Calculated properties

Q: What does rev-vdW-DF2 give for the reaction WOCl4* + Si* → WOCl3* + SiCl* on Si-terminated tetragonal WSi2(112) precovered with 12.1 O per nm² (surface cell area 1.24 nm²) (remark: this method missed its lab check on clean surfaces' barriers; the surface itself rearranges; it may split as it lands; the layer rearranges into a higher form than its reference, and a lower one may exist; the barrier may be far too high, as the path may not begin at the reactant's lowest pose; may include a further rebuilding of the surface; a lower path may have been missed)?
A: The activation barrier from the separately adsorbed reactants is 4.96 eV.

Task: estimate the HSE06 hybrid DFT result for a pair made of substitutional F on the O site and substitutional C on the O site (F_O–C_O) in polar orthorhombic HfO2 (Pca2_1) (charge 0, spin 1/2, on the O site with 3 Hf at a mean 2.10 Å and the O site with 4 Hf at a mean 2.18 Å, about C1 symmetry, nucleus: F with 3 Hf at 2.19 to 2.29 Å and 1 O at 2.44 Å, part of the defect, 2.79 Å from the atom with the most spin) (remark: this charge is never the stable one; the electron may be partly the host's own; in a test radical the isotropic part was over 25% off the all-electron value).
Answer: isotropic ¹⁹F hyperfine coupling a -5.81 MHz and axial ¹⁹F hyperfine coupling b (A∥ = a + 2b) 3.00 MHz

Q: What does RPBE on rescaled r2SCAN geometries give for an additional F atom in a-Al60Ti40 (mean across simulation boxes, uncorrected for zero-point motion) (remark: not checked against measurements; a learned potential made the glass)?
A: The solution energy at the most stable site (per atom, from F2 gas) is -3.06 eV.

Q: What does r2SCAN meta-GGA give for a pair of substitutional manganese atoms on the Ru sublattice of Ru (P6_3/mmc) (96-site supercell, 5.05 Å apart, on lattice sites 5.06 Å apart, sharing 1 host neighbour, antiparallel moments) (remark: not checked against measurements; the functionals find different magnetic states; this functional magnetizes the host in some of these cells, perhaps spuriously)?
A: The energy of another magnetic state above this one (with parallel moments) is 0.081 eV.

Q: What does r2SCAN+rVV10//rev-vdW-DF2 give for Al(C2H5)3 on Al/Ir-terminated IrAl(110) with 2.9 preadsorbed CH2CHCH2 per nm² (surface cell area 1.02 nm²) (remark: the same calculation in rev-vdW-DF2 missed its lab check on clean surfaces; an adsorbed state may be short-lived; it may split as it lands; a bond is so stretched that an adsorbate may be little more than its pieces)?
A: The change in adsorption energy from the clean surface (positive if weaker) is 1.10 eV.

Task: estimate the PBEsol on r2SCAN geometries result for Re diffusing by the vacancy mechanism in Ta2C (P-3m1) (on the Ta sublattice, in a pair with one Ta vacancy) (remark: the same calculation in r2SCAN missed its lab check; a structure wasn't relaxed in its final electronic state).
Answer: activation energy of diffusion at a fixed vacancy concentration 3.89 eV

Task: estimate the r2SCAN+rVV10 result for the reaction SiCl2(g) → SiCl2* (addition to dangling bonds; the Si atom bridges the two sites) at the two atoms of one dimer (bare Si and bare Si) on otherwise H-covered 3C-SiC(001)-2×1 (1.52 nm² cell) (remark: not checked against measurements).
Answer: reaction energy (from the separated reactants to the product) -2.85 eV

Task: estimate the r2SCAN meta-GGA result for InP (P6_3mc) (WZ, (10-10)[-12-10] shear loading, other σij = 0).
Answer: distance between the In-P neighbours that the load stretches most (at 0% shear strain) 2.555 Å, distance between the In-P neighbours that the load stretches most (at 1.4% shear strain) 2.559 Å, distance between the In-P neighbours that the load stretches most (at 3.5% shear strain) 2.565 Å, distance between the In-P neighbours that the load stretches most (at 7% shear strain) 2.575 Å, distance between the In-P neighbours that the load stretches most (at 10.5% shear strain) 2.585 Å and distance between the In-P neighbours that the load stretches most (at 14% shear strain) 2.598 Å

Q: What does transition-state theory with Eckart tunneling on ωB97M-V//ωB97X-D3(BJ) give for the protolytic elimination of CH4 from Al(CH3)Cl2 + HCl to form AlCl3 in the gas phase (remark: this method missed its lab check on rates)?
A: The log10 of the reaction probability per collision (100 °C, high-pressure limit) is -6.6, the log10 of the reaction probability per collision (200 °C, high-pressure limit) is -6.1, the log10 of the reaction probability per collision (300 °C, high-pressure limit) is -5.8 and the log10 of the reaction probability per collision (400 °C, high-pressure limit) is -5.5.

Task: estimate the r2SCAN ΔSCF on HSE06 geometries result for a Si atom (bonded to 2 O at 1.63 Å, 1 N at 1.71 Å and 1 S at 2.10 Å; bonded to the added S; 2.7 Å into the amorphous Si4O5N2 from the interface) at an N dangling bond (backed by two Si) with S in place of the N (charge 0; 4.0 Å into the amorphous Si4O5N2 from the interface) in a stack of Si4O5N2 film on the Si(001) substrate (remark: atoms' shifts narrowly missed their lab check; one small model of the interface; the frozen core made Si's shifts 12% too large in test molecules; includes this model's interface dipole).
Answer: core-level Si 2p binding-energy shift (relative to the mean line inside the Si without the defect) 3.12 eV

Task: estimate the TASK on r2SCAN geometries result for Ge-substituted cubic BN (F-43m) ([Ge] = 2.7×10²¹ cm⁻³, 3.12% of N sites) (periodically repeated neutral impurity with 3m point symmetry, at the pure host's r2SCAN lattice constants, SOC not included) (remark: not checked against measurements; another form is close in energy, and other methods may prefer it).
Answer: share of the conduction band edge on Ge 4.1 % and spin splitting of the conduction band edge (minority minus majority) 0.046 eV

Task: estimate the r2SCAN on HSE06 geometries result for a pair made of substitutional Y on the Hf site and Si on the Hf site (Y_Hf–Si_Hf) in zircon-type HfSiO4 (charge -2, spin 1/2, about C1 symmetry, nucleus: Y with 8 O at 2.18 to 2.39 Å, part of the defect, 3.2 Å from the atom with the most spin).
Answer: net spin on the atom (in its Voronoi cell) 0.000 electrons

Q: What does ωB97M-V/SMD//B3LYP-D4 give for the aqueous cleavage of the Si-O bond of Si(OH)2-O in the ring Si(OH)2O(SiH2O)2 (a cluster model of strained SiO2) by OH⁻ with N(CH3)4⁺ (extra explicit H2O: 3, etchant: 1 mol/L, preassociated, mechanism: associative) (remark: this method missed its lab check)?
A: The Gibbs energy barrier at 25 °C (largest rise from the reactants or any minimum reached first) is 55.9 kJ/mol and the log10 of the Eyring rate per bond in s⁻¹ (25 °C, 1 mol/L of preassociated etchant) is 3.0.

Q: What does r2SCAN+rVV10 give for Ge/Sn co-substituted Pca2₁ ZrO2 (Ge on 3.12% of cation sites, Sn on 3.12% of cation sites) (stress-free, Zr30GeSnO64 SQS supercell, one configuration) (remark: not checked against measurements)?
A: The mean optical permittivity is 5.01.

Q: What does RPBE on r2SCAN geometries give for In diffusing interstitially in TiB2 (P6/mmm) (remark: not checked against measurements)?
A: The migration barrier (within the (001) plane) is 3.43 eV, the upper bound on the migration barrier (in all three dimensions) is 3.73 eV, the energy of the true interstitial above the lowest form, where it takes a host atom's site is 3.15 eV and the migration barrier as a true interstitial, never resting on a host atom's site is 0.28 eV.

Q: What does r2SCAN+rVV10 with PBEsol's Born charges and ε∞ give for Nd-doped anatase TiO2 with 1 Nd on the Ti sublattice and 1 H at interstitial sites per 16 f.u. (lowest-energy configuration found, zero stress, SG Pm, ideal anatase axes a ≤ b, single-domain, 0 K, strain held fixed) (remark: this method missed its lab check)?
A: The mean static permittivity is 40.8, the static permittivity along a is 45.0, the static permittivity along b is 51.6 and the static permittivity along c is 25.7.

Q: What does r2SCAN + T-matrix and Boltzmann transport give for substitutional Pt on the Ga site (Pt_Ga) in GaN (defect charge -1, spin moment 2 μB, concentration 1·10²⁰ cm⁻³, neglecting scattering by free electrons and holes) (remark: this method missed its lab check on dopants that give free carriers; the defect's scattering is probably a little low; leaves out scattering by the defect's spin or reorientation)?
A: The mean phonon-defect scattering rate from the force-constant change alone (1 THz) is 2.1 ns⁻¹, the mean phonon-defect scattering rate from the force-constant change alone (1.5 THz) is 25 ns⁻¹, the mean phonon-defect scattering rate from the force-constant change alone (2 THz) is 350 ns⁻¹, the mean phonon-defect scattering rate from the force-constant change alone (3 THz) is 59 ns⁻¹, the mean phonon-defect scattering rate from the force-constant change alone (4 THz) is 79 ns⁻¹ and the mean phonon-defect scattering rate from the force-constant change alone (6 THz) is 67 ns⁻¹.

Q: What does RPBE give for Sn (I4_1/amd) (white-tin-type structure, (010)[100] shear, other stresses relaxed) (remark: the structure may change to another form before the highest stress)?
A: The true shear stress (at 12.2% shear strain) is 1.54 GPa, the true shear stress (at 13.1% shear strain) is 1.57 GPa, the true shear stress (at 14% shear strain) is 1.56 GPa, the true shear stress (at 15.8% shear strain) is 1.54 GPa and the true shear stress (at 17.5% shear strain) is 1.44 GPa.

Q: What does HSE06 ΔSCF on r2SCAN geometries give for an O atom (neighbours Ga at 1.88 Å (which has 4 O), Zn at 1.97 Å (4 O), Zn at 2.04 Å (3 O), In at 2.13 Å (5 O); 2.62 Å from the defect) at an O vacancy holding one H (charge +1; as H on metal; the missing O was bonded to 1 Ga and 3 Zn; nearest metals Zn at 1.8 Å, Zn at 1.8 Å, Zn at 2.7 Å, Zn at 2.9 Å and Ga at 2.9 Å) in a-In–Ga–Zn–O with cation ratio In:Ga:Zn = 1:3:6 (remark: not checked against measurements; a learned potential made the glass; includes a lasting rearrangement of the glass; without the cell's charged background, about 0.2 eV higher per unit of positive charge)?
A: The core-level O 1s binding-energy shift (relative to its element's mean in the defect-free film) is 0.90 eV.

Q: What does r2SCAN molecular dynamics give for one impact of a neutral 35 eV Ar atom on amorphous Al2O3 (bare surface) (polar angle 0°, aim offset 0.1 Å from the middle of the largest open gap between the top atoms, incoming line 0.60 Å from O (1.6 Å below top) and 1.78 Å from Al (1.7 Å below top), 0 K substrate, depths below the host's highest atom, negative above it) (remark: one trajectory, not a mean; a learned potential made the glass)?
A: The kinetic energy of the slab (at 32.8 fs) is 12.90 eV, the kinetic energy of the slab (at 45.5 fs) is 12.71 eV, the kinetic energy of the slab (at 101.2 fs) is 11.20 eV, the kinetic energy of the slab (at 148.7 fs) is 11.50 eV, the kinetic energy of the slab (at 202.8 fs) is 10.75 eV and the kinetic energy of the slab (at 237.3 fs) is 8.86 eV.

Q: What does HSE06 on r2SCAN+rVV10 geometries give for a bilayer of boron phosphide on WSSe (Se-W-S from the bottom) in AbA Cb stacking (sites lettered from the bottom, anions in capitals, strained to a common lattice) (remark: not checked against measurements)?
A: The valence band maximum relative to the vacuum above (at K) is -5.491 eV, the share of the valence band maximum on layer 1 from the bottom is 13 %, the share of the valence band maximum on layer 2 from the bottom is 87 %, the conduction band minimum relative to the vacuum above (at K) is -4.145 eV, the share of the conduction band minimum on layer 1 from the bottom is 2 % and the share of the conduction band minimum on layer 2 from the bottom is 98 %.

Task: estimate the r2SCAN with a full core hole result for an O atom (neighbours Ga at 1.85 Å (which has 4 O), Ga at 1.87 Å (4 O), Ga at 1.97 Å (5 O)) (the higher in binding energy of 2 such) in gallium zinc oxide (amorphous, 2 Ga per 1 Zn) (undefected host, quenched structure no. 3, broadening width 1 eV, energies corrected to reproduce the experimental peak in ZnO) (remark: such values missed their lab check; a learned potential made the glass).
Answer: onset of the O K-edge absorption (where the cross-section reaches 0.25 Mb) 533.12 eV, centroid of the O K-edge absorption (over 528 to 548 eV) 538.58 eV, peak energy of the O K-edge absorption (1st of 2 peaks) 535.3 eV and peak energy of the O K-edge absorption (2nd of 2 peaks) 538.5 eV

Task: estimate the ωB97M-V//ωB97X-D3(BJ) result for the gas-phase dissociation MoO2H(iPr-amd)⁺ (rearranged) → MoO2H + iPr-amd⁺ (rearranged) (iPr-amd: N,N'-diisopropylacetamidinato) (remark: not checked against measurements).
Answer: dissociation energy at 0 K 3.93 eV

Task: estimate the DFT (PBEsol) result for the band of the Si-O stretch of OH bonded to Si (mixed with the bend of OH bonded to Si; motion of the slab's own bonds; the lower in wavenumber of 2 such; one mode per cell) at the reacting site after the step O-HfCl3* + iPrOH → O-HfCl2(OiPr)* + HCl (earlier: HfCl4 binds at O-H and loses Cl as HCl) on hydroxylated α-cristobalite SiO2(101) (single silanols, 4.9 OH/nm²) (cell area 1.6 nm²) (remark: another conformer than in r2SCAN+rVV10; the product may have lower forms).
Answer: mean length of the stretching bonds 1.631 Å

Task: estimate the transition-state theory with Eckart tunneling on ωB97M-V//ωB97X-D3(BJ) result for the protolytic elimination of HI from Ta(CH3O)2I3 + CH3OH to form Ta(CH3O)3I2 in the gas phase (remark: this method missed its lab check on rates; overstated, as the saddle lies below the reactants).
Answer: log10 of the rate constant in cm³ molecule⁻¹ s⁻¹ (100 °C, high-pressure limit) -14.5, log10 of the rate constant in cm³ molecule⁻¹ s⁻¹ (200 °C, high-pressure limit) -14.6, log10 of the rate constant in cm³ molecule⁻¹ s⁻¹ (300 °C, high-pressure limit) -14.6 and log10 of the rate constant in cm³ molecule⁻¹ s⁻¹ (400 °C, high-pressure limit) -14.6

Task: estimate the HSE06-D3//r2SCAN+rVV10 result for Zr(NEtMe)4 adsorbed on hydroxylated β-Ga2O3(010), with 5.8 terminal OH and 5.8 bridging OH per nm² (coverage 0.49 per nm², reacted: ZrC12H34N4 (with H2 from the surface, on O)) (remark: not checked against measurements; other products may be lower).
Answer: reactive adsorption energy from the gas (negative if exothermic) -2.65 eV

Task: estimate the ωB97M-V//ωB97X-D3(BJ) result for the gas-phase dissociation Co(CO)(NO)(NMe3)⁺ → Co(CO)(NO) + NMe3⁺ (remark: not checked against measurements; spin-contaminated).
Answer: dissociation energy at 0 K 2.66 eV

Task: estimate the r2SCAN meta-GGA result for CoAl (Pm-3m) (tensile axis ∥ [110], all other σij = 0).
Answer: Young's modulus (at small strain) 355 GPa

Q: What does r2SCAN meta-GGA give for interstitial Co in CaF2 (Fm-3m)?
A: The Bader charge of the Co atom (defect charge +3) is 1.84 e, the Bader charge of the Co atom (defect charge +2) is 1.45 e, the Bader charge of the Co atom (defect charge +1) is 0.84 e, the Bader charge of the Co atom (defect charge 0) is 0.31 e, the Bader charge of the Co atom (defect charge -1) is -0.38 e and the Bader charge of the Co atom (defect charge -2) is -0.86 e.

Task: estimate the r2SCAN on r2SCAN+rVV10 geometries result for the reaction Zn-O + H2S → Zn-SH + H-O of one molecule with one Zn-O bond in InGaZnO4 in the amorphous state (at one 1.97 Å bond picked for a low transition state and for a low product, with the attacked Zn bonded to 4 O, and the leaving O to 2 Zn and 2 In at angles of 84°, 113° and 166° to the bond) (remark: not checked against measurements; a learned potential made the glass; other bonds change too; the search is unsure in glasses with a metal).
Answer: energy of the molecule beside the bond before it reacts (relative to the free gas and the empty glass) 1.46 eV

Task: estimate the r2SCAN ΔSCF on r2SCAN+rVV10 geometries result for a surface N atom (bonded to 2 H and Si, and to B of the adsorbate; level with the adsorbate-free surface's top heavy atom) beside intact adsorbed BF3 on Si(100)-(2×1), with one NH2 and one H on each dimer, and every NH2 on the same side of the row (coverage 0.85 per nm²) (remark: its lab check passed, but had no case like this).
Answer: core-level N 1s binding energy (from the vacuum level of the adsorbate-free surface, calibrated to one measured line) 404.36 eV

Task: estimate the DFT (PBEsol) result for a single Mg adatom at an A step (with a square microfacet) of Rh(111) (remark: the same calculation in r2SCAN+rVV10 missed its lab check on barriers).
Answer: hopping barrier on the upper terrace 0.082 eV, hopping barrier along the step's foot 0.296 eV, barrier for descending the step by a hop, from its upper edge 0.456 eV, Ehrlich-Schwoebel barrier by a hop (descent saddle less terrace saddle) 0.462 eV, barrier for descending the step by exchange, from its upper edge 1.015 eV and Ehrlich-Schwoebel barrier by exchange (descent saddle less terrace saddle) 1.021 eV